Computed values

We ran LDA on the (100) surface of GaAl4N5 [I-4] (13.9 Å film) and found that its ionization energy is 5.94 eV. When Sr2P(11-20) surface [R-3m] (8.9 Å film) is calculated with r²SCAN, the ionization energy is 2.45 eV. When a slab model of the (001) surface of CaPtH4 (about 10 Å thick (on the ordered crystal's own axes), with F for the outermost H) is calculated with TM, the ionization energy is 4.81 eV. We ran optB88-vdW on a (010)-oriented surface of SrS2 (strontium disulfide) [C2/c] (11.2 Å film) and found that its ionization energy is 4.17 eV. When ScWN3(010) surface [P2_1/m] (6.9 Å film) is calculated with PBEsol, the ionization energy is 4.38 eV. We ran HSE06 on ordered Rb0.5K2.5As(11-20) surface [P3m1] (8.7 Å film) and found that its ionization energy is 2.28 eV. We ran PBEsol+D3 on InBP2(11-20) surface [P3m1] (7.2 Å film) and found that its ionization energy is 4.96 eV. We ran r²SCAN on Na2SrCoO4(100) surface [I-4] (5.7 Å film) and found that its ionization energy is 5.04 eV. When MgAcReO6(11-20) surface [P312] (5.2 Å film) is calculated with r²SCAN, the ionization energy is 6.43 eV. When ordered In0.5GaAl0.5O3(001) surface [C2/c] (10.4 Å film) is calculated with HSE06, the ionization energy is 7.67 eV. When the (100) surface of Ba2Ca2SbBiS [I4mm] (10.4 Å film) is calculated with HSEsol, the ionization energy is 3.15 eV. We ran r²SCAN on the (100) surface of In4SnTe5 [I4/mmm] (4.4 Å film) and found that its ionization energy is 5.16 eV. When a two-dimensional structure of PbCdBr2I2 [C2/m] (3 layers) is calculated with HSE06+D3(BJ), the ionization energy is 6.98 eV. We ran LDA on a sheet of Sn3S5Se [P31m] (1 layer) (remark: doubtful) and found that its ionization energy is 6.65 eV. We ran r²SCAN on the (100) surface of CaAgAsO4 [I-4] (8.4 Å film) and found that its ionization energy is 5.94 eV. We ran HISS on ordered Mg0.25Zn0.75Se0.25Te0.75(010) surface [Cm] (4.3 Å film) and found that its ionization energy is 6.60 eV. When the (110) surface of InAsO4 [I41/amd] (9.7 Å film) is calculated with r²SCAN, the ionization energy is 8.25 eV. We ran SCAN+rVV10 on the (100) surface of GaAl4As4Sb [I-4m2] (4.1 Å film) and found that its ionization energy is 5.24 eV. When a slab model of the (010) surface of Mg5CdS6 (about 11 Å thick ({110} on the underlying cubic axes), with Se for the outermost S) is calculated with HSE06, the ionization energy is 5.18 eV. When a two-dimensional structure of ordered Hf0.25Zr0.75Se2 [R-3m] (2 layers) is calculated with GAM, the ionization energy is 5.44 eV. When PbSnSSe(010) surface [Cm] (4.2 Å film) is calculated with PBEsol, the ionization energy is 5.29 eV. We ran r2SCAN+D3(BJ) on a sheet of In3GaSe3S [Pmc21] (2 layers) (remark: doubtful) and found that its ionization energy is 6.03 eV. When NbVO5(100) surface [P4/nmm] (16.9 Å film) is calculated with LDA, the ionization energy is 7.70 eV. We ran PBEsol on ordered Sr0.8Ca0.2O(001) surface [I4/m] (5.1 Å film) and found that its ionization energy is 3.51 eV. When the (001) surface of LiTiSi2O6 [C2/c] (9.9 Å film) is calculated with r2SCAN+D3(BJ), the ionization energy is 5.86 eV. We ran HSE06+D3 on a two-dimensional structure of ordered MoSe1.75S0.25 [R3m] (2 layers) (remark: doubtful) and found that its ionization energy is 5.52 eV. When MgNiO3(100) surface [Pnma] (5.1 Å film) is calculated with AM05, the ionization energy is 5.80 eV. When Ga5AlP4As2(010) surface [Cm] (17.5 Å film) is calculated with r²SCAN, the ionization energy is 5.48 eV. We ran r2SCAN+rVV10 on a two-dimensional structure of NiCl2 (nickel(II) chloride) [P6_3mc] (1 layer) and found that its ionization energy is 7.26 eV. When SnGe5(010) surface [P2_1/m] (8.2 Å film, hydrogen-capped) is calculated with MS0, the ionization energy is 4.65 eV. We ran r²SCAN on ordered Sc0.2In0.8N(100) surface [I4/m] (10.9 Å film) and found that its ionization energy is 4.39 eV. When ordered GaAs0.5Sb0.5(110) surface [Pmn2_1] (8.1 Å film) is calculated with HISS, the ionization energy is 5.23 eV.